{"formula": "orthorhombic tellurium(IV) fluoride", "sg": "P2_12_12_1, No. 19", "xc": "diffusion Monte Carlo on cohesion (with LDA's fixed nodes, against r2SCAN+rVV10)", "cohesive energy correction ΔE_coh from diffusion quantum Monte Carlo [eV/atom]": -0.25}